DFT results

When monoclinic BaSeO3(010) [P21/m, No. 11] (slab thickness = 5.6 Å) is calculated with GGA-PBE (remark: doubtful: it includes the strain energy of another functional's geometry), the surface energy is 0.38 J/m². We ran HSE06 hybrid DFT on the (11-20) surface of HgZnSe2 [R3m] (4.1 Å film) and found that its ionization energy is 6.19 eV. We ran GGA-PBEsol on SnGe2S5O [P1] (remark: doubtful) and found that its hole mass (harmonic mean over directions) is 1.121 m_e. When germanium substituting for silicon (next to 2 Mo, 5 Si and 3 W) in monoclinic ordered W0.5Mo0.5Si2 [P21/m, No. 11] (on 1 of 16 sublattice sites) is calculated with GGA-PBEsol, the density of states within about 0.4 eV of the Fermi level is 0.127 states/eV per atom. When orthorhombic AsN [Cmc21, No. 36] is calculated with HSE06@PBE, the calculated smallest direct gap is 2.613 eV. We ran GGA-PBE on cubic ordered NaBr0.75Cl0.25 [Pm-3m, No. 221] and found that its bulk modulus is 21 GPa. When triclinic Pd4Se4Te3S [P1, No. 1] is calculated with PET-OMAD-S (machine-learned potential), the bulk modulus is 87 GPa. We ran PW91 on tetragonal ordered Si0.5Ge0.5(100) [I-4m2, No. 119] (3.9 Å layer with hydrogen surface passivation) and found that its electron affinity is 2.91 eV. When Ga substituting for Si in SiGe2C [P-4m2] (1 in 8) is calculated with GGA-PBEsol, the lattice constant a is 3.546 Å, the lattice constant c is 5.233 Å, the mean distance from the doped site to its 4 nearest neighbours is 2.369 Å and the change in volume per atom is 0.191 %. We ran HSE06 hybrid DFT on a neutral vacancy on the arsenic sublattice (site 3 of 5) in triclinic ordered Ga0.6Al0.4As [P1, No. 1] (simulation box of 30 atoms) (remark: doubtful) and found that its net spin moment of the cell is 0.500 μB and its largest spin moment on one atom is 0.043 μB. When triclinic B11SiAs2 [P1, No. 1] (two solute atoms far from each other) is calculated with PBE+D3(BJ), the calculated widest gap near the Fermi level is 1.835 eV and the calculated gap between filled and empty levels is 0.000 eV. We ran HSEsol on a neutral vacancy on the tellurium sublattice in cubic Cs3TeF [Pm-3m, No. 221] (simulation box of 35 atoms) and found that its calculated widest gap near the Fermi level is 1.872 eV and its calculated gap between filled and empty levels is 0.938 eV.